Calculated properties

formula & case & functional & remark & result \\
\hline
bare Cu(111) slab & reaction Ru(EtCp)2 → C14H17Ru* + H* (by C-H scission; Ru(EtCp)2 = bis(ethylcyclopentadienyl)ruthenium) at a full inhibitor layer of pyridine (bound by pyridine → C5H4N* + ½ H2; 4.7 per nm²), less one molecule per cell,, 1.48 nm² cell & r2SCAN+rVV10 & an unconfirmed saddle & d(C–H) of the reacting pair at the TS 1.68 Å; d(H–Cu) of the reacting pair at the TS 1.67 Å; d(C–Cu) of the reacting pair at the TS 2.05 Å \\
bare W(110) slab & reaction Hf(NMe2)4 → C8H23HfN4* + H* (by C-H scission; Hf(NMe2)4 = tetrakis(dimethylamido)hafnium) at a full inhibitor layer of butanal (bound by butanal → C4H7O* + ½ H2; 4.0 per nm²), less one molecule per cell,, 1.48 nm² cell & r2SCAN+rVV10 & - & d(C–H) of the reacting pair at the TS 1.58 Å; d(H–W) of the reacting pair at the TS 1.84 Å; d(C–W) of the reacting pair at the TS 2.34 Å \\
bare Ru(0001) slab & reaction Ru(EtCp)2 → C14H17Ru* + H* (by C-H scission; Ru(EtCp)2 = bis(ethylcyclopentadienyl)ruthenium) at a full inhibitor layer of 1,2-ethanedithiol (bound by ethanedithiol → C2H5S2* + ½ H2; 3.2 per nm²), 1.57 nm² cell & r2SCAN+rVV10 & the inhibitors move aside, over an unknown barrier & d(C–H) of the reacting pair at the TS 1.55 Å; d(H–Ru) of the reacting pair at the TS 1.73 Å; d(C–Ru) of the reacting pair at the TS 2.20 Å \\